DFT results

binary-encounter-Bethe (BEB) theory on Hartree-Fock orbitals with an ωB97M-V threshold run on gaseous Ga(SiMe3)Cl2, name: dichloro(trimethylsilyl)gallium (remark: not checked against measurements) finished: ⟨σ_ion v⟩ for Maxwellian electrons at kT_e = 2 eV = 3.7e-16 m³/s, ⟨σ_ion v⟩ for Maxwellian electrons at kT_e = 3 eV = 3.5e-15 m³/s, ⟨σ_ion v⟩ for Maxwellian electrons at kT_e = 5 eV = 2.5e-14 m³/s, ⟨σ_ion v⟩ for Maxwellian electrons at kT_e = 10 eV = 1.4e-13 m³/s
binary-encounter-Bethe (BEB) theory on Hartree-Fock orbitals with an ωB97M-V threshold run on gaseous LaCl3(NH3), name: amminetrichlorolanthanum (remark: not checked against measurements; Hartree-Fock's electronic state may differ from DFT's) finished: ⟨σ_ion v⟩ for Maxwellian electrons at kT_e = 2 eV = 4.3e-16 m³/s, ⟨σ_ion v⟩ for Maxwellian electrons at kT_e = 3 eV = 3.9e-15 m³/s, ⟨σ_ion v⟩ for Maxwellian electrons at kT_e = 5 eV = 2.6e-14 m³/s, ⟨σ_ion v⟩ for Maxwellian electrons at kT_e = 10 eV = 1.3e-13 m³/s
binary-encounter-Bethe (BEB) theory on Hartree-Fock orbitals with an ωB97M-V threshold run on gaseous Pt(CO)3(NH3), name: amminetricarbonylplatinum (remark: not checked against measurements; Hartree-Fock's electronic state may differ from DFT's) finished: ⟨σ_ion v⟩ for Maxwellian electrons at kT_e = 2 eV = 6.8e-16 m³/s, ⟨σ_ion v⟩ for Maxwellian electrons at kT_e = 3 eV = 4.2e-15 m³/s, ⟨σ_ion v⟩ for Maxwellian electrons at kT_e = 5 eV = 2.3e-14 m³/s, ⟨σ_ion v⟩ for Maxwellian electrons at kT_e = 10 eV = 1.1e-13 m³/s
binary-encounter-Bethe (BEB) theory on Hartree-Fock orbitals with an ωB97M-V threshold run on gaseous SiEt2Cl2, name: dichlorodiethylsilane (remark: not checked against measurements) finished: ⟨σ_ion v⟩ for Maxwellian electrons at kT_e = 2 eV = 2.7e-16 m³/s, ⟨σ_ion v⟩ for Maxwellian electrons at kT_e = 3 eV = 2.8e-15 m³/s, ⟨σ_ion v⟩ for Maxwellian electrons at kT_e = 5 eV = 2.2e-14 m³/s, ⟨σ_ion v⟩ for Maxwellian electrons at kT_e = 10 eV = 1.3e-13 m³/s